Simulation summary

C on O's site next to C on O's site in monoclinic ZrO2 (space group P21/c) (charge +1, spin 1/2, on the O site with 3 Zr at a mean 2.09 Å and the O site with 3 Zr at a mean 2.09 Å, about C1 symmetry, nucleus: Zr with 5 O at 2.09 to 2.20 Å and 2 C at 2.24 to 2.33 Å, 2.33 Å from the atom with the most spin) was studied in DD-PBE0 on HSE06 geometries (remark: not checked against measurements), where its ⁹¹Zr nuclear quadrupole coupling constant (NQCC) equals 32.7 MHz.